Simulation summary

Q: What does PET-MAD-S 1.6 (machine-learned potential) give for Rb2FCl (P4/mmm, no. 123)?
A: The ΔE_f is -2.47 eV per atom.